Computed values

formula; space group; case; functional; remark; result
CaPbTe2; P4/mmm, no. 123; on the lattice of CaSnTe2; DFT (PBEsol); -; compression modulus 50 GPa
MnCr6Al6; Immm; on the lattice of MnCr6Ga6; WC; doubtful; spin polarisation of the electronic states near the Fermi level 9.41 %
CsAsCl6; F-43m; -; RS-DDH; -; computed direct gap Eg,dir 4.579 eV
Ca3SiO; Pnma, no. 62; -0.75% uniaxial strain along [100]; MACE-MPA-0 (machine-learned potential); -; "strain-induced change in total energy 0.403 meV/atom; σ (uniaxial, tension positive) -0.803 GPa"
SrCoPdO6; P-31m, no. 162; -2% uniaxial strain along [0001]; DFT (r2SCAN); -; V/N 12.9 Å^3/atom
CsCuSe; P63/mmc; -; DFT (LDA); -; heat of formation -0.68 eV atom⁻¹
YAgSe2; C2/m; -; DFT (PBEsol); -; orientationally averaged effective hole mass (harmonic average) 0.323 m_0
Ag2MnWO6; R3, no. 146; -; mBEEF; -; "orientationally averaged effective hole mass (harmonic average) 1.960 m_0; maximum local spin moment 2.814 μB; optical transition energy (median) 4.358 eV"
BaCdAsF; P4/nmm; +0.75% uniaxial strain along [001]; DFT (PBEsol); -; frequency of the lowest Γ-point optical mode (negative values denote imaginary frequencies) 58.02 cm^-1
AuCu2Mg; I-4m2, no. 119; -; DFT (r2SCAN); -; "electronic density of states near the Fermi level (within about 0.2 eV) 0.290 states/eV per atom; average band velocity magnitude at EF 11.27 10⁵ m/s"
Pb4SrTe5; R-3m, no. 166; -; PET-MAD-S 1.6 (machine-learned potential); -; "Voigt–Reuss–Hill shear modulus 20.90 GPa; polycrystalline Young's modulus (Hill) 53.06 GPa; c11 65.24 GPa; c12 19.49 GPa; c13 30.73 GPa; c33 53.13 GPa"
Ba2Au2Te2Se; C2/m; -; DFT (PBEsol); -; V/N 34.3 Å^3/atom
Nb5Ir; Cmmm; -; MS-B86bl; -; heat of formation -0.28 eV atom⁻¹
BeHg3S4; P-43m; -; GW (G₀W₀@r2SCAN); -; computed energy band gap 1.25 eV
RbKAuP; P21/m; -; SevenNet-l3i5 (machine-learned potential); -; "Voigt–Reuss–Hill shear modulus 7.27 GPa; polycrystalline Young's modulus (Hill) 19.13 GPa; VRH Poisson's ratio 0.316; isotropic aggregate VP 2.393 km/s; polycrystalline transverse sound velocity 1.240 km/s; Debye temperature ΘD from the average sound velocity 131.6 K"
Mn5FePt2Ni8; P-1, no. 2; -2% biaxial strain in the (001) plane; HSEsol; -; "electronic density of states near the Fermi level (within about 0.4 eV) 0.327 states/eV per atom; spin polarisation of the electronic states near the Fermi level -34.19 %; maximum local spin moment 3.869 μB"